DFT results

Formula; Space group; Functional; Result
C18H13Br2Cl; #5; r2SCAN + SOC; "hole-band spin splitting 0.00 meV; conduction-band spin splitting 5 meV"
MgTe; #63; r2SCAN + SOC; "hole-band spin splitting 0.00 meV; spin-splitting parameter α of the valence band 0.00 eV Å; conduction-band spin splitting 0.00 meV; conduction-band spin-splitting constant α 0.00 eV Å"
PbCaSiO5; #15; r2SCAN + SOC; "hole-band spin splitting 0.00 meV; spin-splitting parameter α of the valence band 0.00 eV Å; conduction-band spin splitting 0.00 meV; conduction-band spin-splitting constant α 0.00 eV Å"
C3H6Cl4N3O2P3; Cmc21; r2SCAN + SOC; "hole-band spin splitting 0.00 meV; conduction-band spin splitting 0.00 meV"
ZnPbTl2F6; #148; r2SCAN + SOC; "hole-band spin splitting 0.00 meV; spin-splitting parameter α of the valence band 0.00 eV Å; conduction-band spin splitting 0.00 meV; conduction-band spin-splitting constant α 0.00 eV Å"
Ga2Ba4Te2S5; #127; r2SCAN + SOC; "hole-band spin splitting 0.00 meV; spin-splitting parameter α of the valence band 0.00 eV Å; conduction-band spin splitting 0.00 meV; conduction-band spin-splitting constant α 0.00 eV Å"
RbCsSeS; #156; r2SCAN + SOC; "hole-band spin splitting 16 meV; spin-splitting parameter α of the valence band 0.12 eV Å; conduction-band spin splitting 0.00 meV"
ordered SI0.5Cl0.5; #2; r2SCAN + SOC; "hole-band spin splitting 0.00 meV; spin-splitting parameter α of the valence band 0.00 eV Å; conduction-band spin splitting 0.00 meV; conduction-band spin-splitting constant α 0.00 eV Å"
V2BaTeO8; #12; r2SCAN + SOC; "hole-band spin splitting 0.00 meV; spin-splitting parameter α of the valence band 0.00 eV Å; conduction-band spin splitting 0.00 meV; conduction-band spin-splitting constant α 0.00 eV Å"
C10H13NO6; #1; r2SCAN + SOC; "hole-band spin splitting 0.00 meV; conduction-band spin splitting 0.00 meV"
SrSiS3; #12; r2SCAN + SOC; "hole-band spin splitting 0.00 meV; spin-splitting parameter α of the valence band 0.00 eV Å; conduction-band spin splitting 0.00 meV; conduction-band spin-splitting constant α 0.00 eV Å"
Te2Se; #160; r2SCAN + SOC; "hole-band spin splitting 69 meV; conduction-band spin splitting 100 meV; conduction-band spin-splitting constant α 1.9 eV Å"
C12H12N2O5SZn; #2; r2SCAN + SOC; "hole-band spin splitting 0.00 meV; spin-splitting parameter α of the valence band 0.00 eV Å; conduction-band spin splitting 0.00 meV; conduction-band spin-splitting constant α 0.00 eV Å"
AuAgFr2Cl6; #139; r2SCAN + SOC; "hole-band spin splitting 0.00 meV; spin-splitting parameter α of the valence band 0.00 eV Å; conduction-band spin splitting 0.00 meV; conduction-band spin-splitting constant α 0.00 eV Å"
AuSr2O2Cl; #166; r2SCAN + SOC; "hole-band spin splitting 0.00 meV; spin-splitting parameter α of the valence band 0.00 eV Å; conduction-band spin splitting 0.00 meV; conduction-band spin-splitting constant α 0.00 eV Å"
Al3Li4Ge3O12Cl; #218; r2SCAN + SOC; "hole-band spin splitting 0.00 meV; conduction-band spin splitting 0.00 meV"